{"compound": "C11b MoGe₂", "system": "under biaxial strain of -2.4% in the (100) plane", "method": "r2SCAN", "average DOS within approximately ±0.2 eV of the Fermi level [states/eV per atom]": 0.141, "strain energy per atom [meV/atom]": 23.16, "average in-plane stress (σxx + σyy)/2 (tensile > 0) [GPa]": -10.50}